{"compound": "Rb3AlGa2O6", "space_group": "C2/m", "method": "DFT (PBEsol)", "electron effective mass [m_e]": 0.31}
{"compound": "Cs2Li2ThO4", "space_group": "C2/m", "method": "DFT (r2SCAN)", "electron effective mass [m_e]": 0.62}
{"compound": "Mg₃Cd₃HfO₈", "space_group": "#12", "method": "HLE16", "electron effective mass [m_e]": 0.34}
{"compound": "Ag₂Hg₂P₂Se₇S", "space_group": "#1", "method": "DFT (PBEsol)", "electron effective mass [m_e]": 0.12}
{"compound": "AgSbTe", "space_group": "#15", "method": "DFT (PBEsol)", "electron effective mass [m_e]": 0.19}
{"compound": "In₃Al₂As₃P₂", "space_group": "#160", "method": "DFT (PBEsol)", "electron effective mass [m_e]": 0.05}
{"compound": "TlPbTeI", "space_group": "#160", "method": "DFT (PBEsol)", "remark": "doubtful", "electron effective mass [m_e]": 0.21}
{"compound": "SrVZnF₆", "space_group": "#149", "method": "DFT (r2SCAN)", "electron effective mass [m_e]": 0.57}
{"compound": "Na₈Se₃O", "space_group": "#221", "method": "DFT (LDA)", "electron effective mass [m_e]": 0.23}
{"compound": "LiZnBO₃", "space_group": "#2", "method": "optPBE-vdW", "electron effective mass [m_e]": 0.54}
{"compound": "Ba₂CaMgZn₂Se₆", "space_group": "#12", "method": "DFT (PBEsol)", "electron effective mass [m_e]": 0.40}
{"compound": "ordered Mo₀.₇₅W₀.₂₅O₃", "space_group": "#8", "method": "DFT (PBEsol)", "remark": "doubtful", "electron effective mass [m_e]": 0.42}
{"compound": "PbMg3SeTe3", "space_group": "Pmm2", "method": "DFT (r2SCAN)", "electron effective mass [m_e]": 0.48}
{"compound": "CuInGa₄S₈", "space_group": "#111", "method": "SG4", "electron effective mass [m_e]": 0.19}
{"compound": "Mg₂CdHgSe₄", "space_group": "#82", "method": "HISS+SOC", "electron effective mass [m_e]": 0.17}
{"compound": "ZnB₂GeO₆", "space_group": "#148", "method": "DFT (PBEsol)", "electron effective mass [m_e]": 0.61}
{"compound": "GaB₃N₄", "space_group": "#215", "method": "GLLB-SC", "electron effective mass [m_e]": 0.50}
{"compound": "SnSi₅", "space_group": "#119", "method": "MS2", "electron effective mass [m_e]": 0.29}
{"compound": "La₂TiO₅", "space_group": "#63", "method": "DFT (PBEsol)", "remark": "doubtful", "electron effective mass [m_e]": 3.08}
{"compound": "CsB₂NbO₆", "space_group": "#166", "method": "N12", "remark": "doubtful", "electron effective mass [m_e]": 1.11}
{"compound": "In₂Ga₃AlN₆", "space_group": "#156", "method": "DFT (PBEsol)", "electron effective mass [m_e]": 0.12}
{"compound": "NaMgAsO₄", "space_group": "#82", "method": "WC", "electron effective mass [m_e]": 0.49}
{"compound": "SrLaAuSTe₂", "space_group": "#63", "method": "DFT (r2SCAN)", "remark": "doubtful", "electron effective mass [m_e]": 0.43}
{"compound": "CaMg₃P₂N₆", "space_group": "#1", "method": "optB86b-vdW", "electron effective mass [m_e]": 0.43}